{"formula": "zinc-blende SiGe", "case": "+3.6% biaxial strain in the (111) plane", "xc": "DFT-r2SCAN", "mean atomic volume [Å3/atom]": 22.6}